Calculated properties

Formula & Case & Functional & Remark & log₁₀ of the reaction probability per gas-surface collision at 300 °C, without blocking by the layer \\
\hline
the reaction SiH3Cl* → SiH3* + Cl* on Si-terminated MnP-type RhSi(011) (axes b < a < c) precovered with 10.1 F per nm² & 1.58 nm² cell & harmonic transition-state theory on r2SCAN+rVV10//rev-vdW-DF2 & the same calculation in rev-vdW-DF2 missed its lab check on clean surfaces' barriers; the layer has a lower arrangement that the search missed; the barrier may be too high, as the path starts above the reactants' lowest state; the surface itself rearranges; counts from the reactant's rearranged layer; the top may be too high, as its layer is in a higher form than the reactant's; may include a further rebuilding of the surface; a lower path, on which other bonds change too, may exist; DFT didn't follow the whole path & -28.1 \\